r2SCAN+U run on MnHfF6 in Fm-3m, No. 225 finished: density = 4.15 g cm⁻³, formation energy ΔEcp relative to the most competing phases = 0 meV per atom [observed: density 4.25 g/cm³ (X-ray density, X-ray powder diffraction)]
HSE06 run on NiIn2S4 in P-3m1 finished: theoretical bandgap = 1.64 eV